Computed values

Crystal & Symmetry & Case & Functional & Remark & Result \\
\hline
beta-Si3N4 & P63/m & interstitial P & r2SCAN with HSE06 band edges & a lower state may be missing & zero-phonon line for hole capture in charge state -1 3.21 eV; Franck-Condon shift dFC for capture of a hole by a center of charge -1 0.78 eV; average phonon energy for hole capture in charge state -1 74 meV; HR factor S, lower limit (h⁺ capture, charge state -1) 10.5; ΔEb (classical, nonradiative hole capture, q = -1) 1.90 eV; emission FWHM at 300 K for hole capture in charge state -1 0.60 eV \\
zinc-blende boron monophosphide & - & interstitial nickel (Ni_{i}) & hybrid DFT (HSE06) & a lower state may be missing; this method missed its lab check on levels & zero-phonon line (ZPL) for electron capture at q = +1 1.72 eV; dFC (electron capture, initial charge state +1) 0.08 eV; PL peak position for radiative electron capture by the +1 charge state 1.65 eV; emission FWHM at 300 K for electron capture in charge state +1 0.15 eV \\
carbon (C) & Fd-3m & substitutional rhodium atom (Rh_{C}) & hybrid DFT (HSE06) & - & zero-phonon line for hole capture in charge state 0 2.93 eV; Franck-Condon shift dFC for capture of a hole by a center of charge 0 0.33 eV; average phonon energy for hole capture in charge state 0 92 meV; HR factor S, lower limit (h⁺ capture, charge state 0) 3.6; ΔEb (classical, nonradiative hole capture, q = 0) 5.17 eV; Eem (radiative h⁺ capture, initial charge 0) 2.60 eV \\
3R-molybdenum(IV) sulfide & - & phosphorus on the molybdenum site (P_{Mo}) & r2SCAN+rVV10 with HSE06 band edges & this method missed its lab check on levels & zero-phonon line (ZPL) for electron capture at q = 0 1.07 eV; dFC (electron capture, initial charge state 0) 0.07 eV; emission FWHM at 300 K for electron capture in charge state 0 0.14 eV \\
zirconium oxide (ZrO2) & Pca21 & copper on the zirconium site (Cu_{Zr}) & r2SCAN with HSE06 band edges & this method missed its lab check on levels & zero-phonon line (ZPL) for electron capture at q = -1 3.58 eV; dFC (electron capture, initial charge state -1) 0.83 eV; ⟨ħω⟩ (e⁻ capture, initial q = -1) 64 meV; lower bound on the electron–phonon coupling strength (Huang–Rhys S) for electron capture at defect charge -1 13.0; classical CC-diagram barrier to nonradiative electron trapping by a defect of charge -1 2.28 eV; emission FWHM at 300 K for electron capture in charge state -1 0.59 eV \\
ordered Hf0.5Zr0.5O2 & P21 & tungsten on the hafnium site (W_{Hf}), ordered phase of the alloy & r2SCAN with HSE06 band edges & - & zero-phonon line for hole capture in charge state +1 3.07 eV; Franck-Condon shift dFC for capture of a hole by a center of charge +1 0.86 eV; average phonon energy for hole capture in charge state +1 74 meV; HR factor S, lower limit (h⁺ capture, charge state +1) 11.6; ΔEb (classical, nonradiative hole capture, q = +1) 1.43 eV; emission FWHM at 300 K for hole capture in charge state +1 0.63 eV \\
magnesium monoxide (MgO) & Fm-3m & boron on the magnesium site (B_{Mg}) & DD-RSH-CAM & this method missed its lab check on levels & zero-phonon line for hole capture in charge state 0 7.25 eV; Franck-Condon shift dFC for capture of a hole by a center of charge 0 2.19 eV; average phonon energy for hole capture in charge state 0 91 meV; HR factor S, lower limit (h⁺ capture, charge state 0) 24.1; ΔEb (classical, nonradiative hole capture, q = 0) 2.93 eV; Eem (radiative h⁺ capture, initial charge 0) 5.07 eV \\
cubic boron monoarsenide & - & zirconium on the boron site (Zr_{B}) & DD-RSH-CAM & this method missed its lab check on levels & zero-phonon line for hole capture in charge state 0 1.26 eV; Franck-Condon shift dFC for capture of a hole by a center of charge 0 0.23 eV; average phonon energy for hole capture in charge state 0 32 meV; HR factor S, lower limit (h⁺ capture, charge state 0) 7.2; ΔEb (classical, nonradiative hole capture, q = 0) 1.14 eV; Eem (radiative h⁺ capture, initial charge 0) 1.03 eV \\